{"compound": "monoclinic Cd2CuInSe4", "space_group": "Cm", "method": "GGA-PBEsol", "highest zone-centre vibration of the computed cell [cm⁻¹]": 202.4}
{"compound": "cubic perovskite MgTiO3", "method": "GGA-PBEsol", "highest zone-centre vibration of the computed cell [cm⁻¹]": 934.6}